Calculated properties

crystal & case & functional & remark & interlayer binding energy of the bilayer [J/m^2] \\
\hline
In2O & sheet, two layers, turned 180°, In over In & rev-vdW-DF2 & doubtful & 0.382 \\
boron monoselenide & isolated sheet, two layers, parallel, Se over Se & DFT-LDA & - & 0.058 \\
silicon phosphide & isolated sheet, two layers, parallel, P over P & r2SCAN+D3(BJ) & - & 0.190 \\
NiO2 & sheet, two layers, parallel, O over a deeper O & PET-OMAD-S+D3(BJ) (machine-learned potential) & - & 0.413 \\
Te$_{2}$As$_{2}$S & isolated sheet, two layers, parallel, Te over Te & rVV10 & - & 0.295 \\
Sc2Se3 & sheet, two layers, parallel, Se over Se & rev-vdW-DF2 & - & 0.204 \\
SnHgSe$_{2}$ & isolated sheet, two layers, parallel, Se over a hollow & DFT-LDA & - & 0.254 \\
CaMgSbI & isolated sheet, two layers, parallel, I over Sb & r2SCAN+D3(BJ) & - & 0.180 \\
cadmium(II) bromide & isolated sheet, two layers, parallel, Br over Br & rev-vdW-DF2 & - & 0.120 \\
lutetium oxybromide & isolated sheet, two layers, parallel, Br over Br & r2SCAN+D3(BJ) & - & 0.180 \\
CaTlSCl & isolated sheet, two layers, parallel, Tl over Ca & rev-vdW-DF2 & - & 0.172 \\
HfSSe & isolated sheet, two layers, turned 180°, Se over S & PET-OMat-S+D3(BJ) (machine-learned potential) & - & 0.246 \\
ordered GaTe$_{0.5}$Se$_{0.5}$ & isolated sheet, two layers, turned 180°, Se over a hollow & PET-MAD-S 1.6+D3(BJ) (machine-learned potential) & - & 0.285 \\
VSe$_{2}$H & isolated sheet, two layers, parallel, Se over V & r2SCAN+D3(BJ) & - & 0.446 \\
NbS$_{2}$H & isolated sheet, two layers, parallel, S over S & rev-vdW-DF2 & - & 0.223 \\
GaTeSiAs & isolated sheet, two layers, parallel, Te over Si & SevenNet-0+D3(BJ) (machine-learned potential) & - & 0.317 \\